Calculated properties

TM gives RhCu5 (P4/mmm) (remark: doubtful: it includes the strain energy of another functional's geometry) a heat of formation of 0.0 eV atom⁻¹.
r²SCAN gives cadmium scandium sulfide (CdSc2S4) (P-42m, tetragonal) a heat of formation of -1.6 eV atom⁻¹.
PBEsol predicts that intermetallic VPd (P4/mmm, tetragonal) has a heat of formation of -0.2 eV atom⁻¹.
LDA predicts that TiRuAl2 (F-43m) has a heat of formation of -0.6 eV atom⁻¹.
optB88-vdW gives intermetallic Nb2Tl (I4/mmm, tetragonal) a heat of formation of 0.2 eV atom⁻¹.
LDA gives LaRhSn3 (I4mm) (remark: doubtful: it includes the strain energy of another functional's geometry) a heat of formation of -0.7 eV atom⁻¹.
rev-vdW-DF2 gives lanthanum bismuth arsenide (La3BiAs2) (Immm, orthorhombic) a heat of formation of -1.4 eV atom⁻¹.
vdW-DF2 gives CuPb2O2F2 (I4/mmm, tetragonal) a heat of formation of -1.7 eV atom⁻¹.
rVV10 gives BiSbSeTe2 (R-3m, rhombohedral) a heat of formation of -0.2 eV atom⁻¹.
r2SCAN+rVV10 predicts that PbLaO2Cl (P21/m, monoclinic) has a heat of formation of -2.6 eV atom⁻¹.
BLYP predicts that cadmium aluminum selenide (Cccm, orthorhombic) has a heat of formation of -0.8 eV atom⁻¹.
r²SCAN gives Ag3Cu (P4/mmm) a heat of formation of 0.1 eV atom⁻¹.